DFT results

With DFT-PBEsol, we obtain for diffusion of the pair of substitutional Si and a vacancy on Ta sites along the (0001) twin boundary in WC-type TaN (remark: not checked against measurements; not relaxed in its magnetic state) a migration barrier in the easiest direction minus the bulk's of 0.06 eV and a migration barrier in the easiest direction minus the bulk's, plus the segregation energy of -1.04 eV.
With DFT-PBEsol, we obtain for diffusion of the pair of substitutional Ru and a vacancy on Al sites along the Σ5 (310)[001] symmetric tilt grain boundary in CsCl-type RhAl (remark: not checked against measurements; a path might leave an antisite behind; not relaxed in its magnetic state; a lower path may exist) a migration barrier in the easiest direction minus the bulk's of -2.74 eV and a migration barrier in the easiest direction minus the bulk's, plus the segregation energy of -4.11 eV.